| Compound | Method | Shortest Hf-Si bond length (center to ligand) [Å] | Maximum Hf-Si distance between the central atom and its ligands [Å] | q_IAO of the central Hf [e] | net Bader charge on the Hf center [e] | Distance between the two central atoms [Å] |
|---|---|---|---|---|---|---|
| gaseous [Hf(SiH3)4]2 | PBE0-D3(BJ) | 2.521 | 2.910 | 0.27 | 1.53 | 2.898 |